When Pb3SSe2 (space group C2/m) (C2/m order) is calculated with HSE06 hybrid DFT, the energy of formation is -0.59 eV per atom.
When Ca<sub>2</sub>BiPO<sub>6</sub> (space group Cmc2<sub>1</sub>) is calculated with r2SCAN meta-GGA, the energy of formation is -2.75 eV per atom.
When TiNb<sub>2</sub>AlC<sub>2</sub> (space group P6<sub>3</sub>/mmc) is calculated with DFT-LDA, the energy of formation is -0.74 eV per atom.
We ran DFT-LDA on Cu<sub>2</sub>Ge (space group P4/nmm) and found that its energy of formation is 0.02 eV per atom.
We ran r2SCAN+SOC on Nb2Pd4InGa (space group Pmmm) (remark: doubtful: it includes the strain energy of another functional's geometry) and found that its energy of formation is -0.41 eV per atom.
When Ti<sub>4</sub>ZrSe<sub>10</sub> (space group P-3m1) is calculated with PET-OMAD-S (machine-learned potential) (remark: doubtful: it includes the strain energy of another functional's geometry), the energy of formation is -1.17 eV per atom.
When Mg<sub>3</sub>LaY<sub>2</sub>Ag<sub>3</sub> (space group Amm2) is calculated with DFT (PBEsol), the energy of formation is -0.28 eV per atom.
When AuAg2Sn3 (space group P63/mmc) is calculated with DFT-LDA (remark: doubtful: it includes the strain energy of another functional's geometry), the energy of formation is -0.02 eV per atom.
When MnCu<sub>14</sub>Sn (space group P4/mmm) is calculated with r2SCAN meta-GGA, the energy of formation is 0.02 eV per atom.
We ran SevenNet-0 (machine-learned potential) on Ta<sub>2</sub>RuPt (space group Cmmm) and found that its energy of formation is -0.47 eV per atom.
We ran DFT (PBEsol) on Ru<sub>3</sub>Ag<sub>2</sub>Co<sub>2</sub> (space group C2/m) and found that its energy of formation is 0.39 eV per atom.
When Sn<sub>2</sub>SSe (space group P4/mmm) is calculated with DFT (PBEsol), the energy of formation is -0.44 eV per atom.
We ran MACE-MPA-0 (machine-learned potential) on TiCoGe (space group P-62m) and found that its energy of formation is -0.61 eV per atom.
We ran PET-OMat-S (machine-learned potential) on PdAu2 (space group Cmcm) and found that its energy of formation is -0.11 eV per atom.
We ran PET-OMAD-S (machine-learned potential) on Ge<sub>2</sub>PbS<sub>3</sub> (space group P-3m1) and found that its energy of formation is -0.35 eV per atom.
When PdSiS (space group Pca21) is calculated with MS-B86bl, the energy of formation is -0.45 eV per atom.
We ran r2SCAN meta-GGA on NiCo<sub>2</sub>Sn<sub>2</sub> (space group Pmma) (remark: doubtful: it includes the strain energy of another functional's geometry) and found that its energy of formation is 0.01 eV per atom.
When Al<sub>2</sub>Cu (space group I4/mmm) is calculated with PET-OMAD-S (machine-learned potential), the energy of formation is -0.11 eV per atom. Measurements on Al2Cu (I4/mcm) find a formation enthalpy of -9.75 kcal/mol (298 K).
We ran r2SCAN meta-GGA on MgVRh<sub>4</sub>Ga<sub>2</sub> (space group P4/mmm) and found that its energy of formation is -0.70 eV per atom.
We ran HSE06 hybrid DFT on Ba<sub>3</sub>Cd<sub>2</sub>P<sub>4</sub> (space group C2/m) and found that its energy of formation is -0.76 eV per atom.
When BaRhSi (space group P213) is calculated with rSCAN (remark: doubtful: it includes the strain energy of another functional's geometry), the energy of formation is -0.72 eV per atom.
When full-Heusler ZrCo<sub>2</sub>Ga is calculated with DFT (PBEsol), the energy of formation is -0.49 eV per atom.
We ran DFT-LDA on Nb<sub>3</sub>TiO<sub>8</sub> (space group Pmmm) (remark: doubtful: it includes the strain energy of another functional's geometry) and found that its energy of formation is -3.11 eV per atom.
We ran r2SCAN+rVV10 on Hf2AuNiCu2In2 (space group P-4m2) and found that its energy of formation is -0.35 eV per atom.
When Sc<sub>4</sub>AlN<sub>5</sub> (space group I4/m) is calculated with MACE-MPA-0 (machine-learned potential), the energy of formation is -1.74 eV per atom.
We ran r2SCAN meta-GGA on ScB2 (space group Cmcm) and found that its energy of formation is -0.41 eV per atom. Experimentally, ScB2 (P6/mmm) has a formation enthalpy of -63.3 kcal/mol, or -0.915 eV/atom (298 K).
We ran MS-PBEl on Sc4Sb2Se9 (space group Cm) (remark: doubtful: it includes the strain energy of another functional's geometry) and found that its energy of formation is -1.20 eV per atom.
When V<sub>2</sub>Au (space group C2/m) is calculated with SevenNet-0 (machine-learned potential), the energy of formation is -0.08 eV per atom.
When LuCuP<sub>2</sub> (space group P4/nmm) is calculated with r2SCAN meta-GGA, the energy of formation is -0.94 eV per atom.
When Hf3TaS5Te3 (space group P3m1) is calculated with HSE06 hybrid DFT (remark: doubtful: it includes the strain energy of another functional's geometry), the energy of formation is -1.26 eV per atom.
When Y<sub>2</sub>Pt<sub>10</sub>In<sub>3</sub>Ga (space group Amm2) is calculated with PET-OMat-S (machine-learned potential), the energy of formation is -0.71 eV per atom.
We ran r2SCAN+rVV10 on Ni<sub>4</sub>InSn<sub>2</sub>Sb (space group Pmm2) and found that its energy of formation is -0.12 eV per atom.